DFT results

LDA (VWN) predicts that Ta2Ti3Nb4 (#69) (remark: doubtful: it includes the strain energy of another functional's geometry) has an energy of mixing from Ta5Nb4 and Ti5Nb4 in the Fmmm structure of 23.70 meV/atom.